Crystal; Case; Theory; Remark; Result
Mg-Zr co-doped wurtzite AlN with 8.33% Mg and 8.33% Zr on the cation sites; film orientation (0001), +2% biaxial strain, Al₄₀Mg₄Zr₄N₄₈ simulation cell, one quasi-random structure; r²SCAN+rVV10; this method missed its lab check; "optical permittivity perpendicular to c 4.62; optical permittivity along c 4.85"
gas-phase dissociative electron attachment e⁻ + SiF2(OEt) → SiF(OEt)⁻ + F; -; r²SCAN-D4//ωB97X-D3(BJ); not checked against measurements; thermochemical threshold energy at 0 K 4.58 eV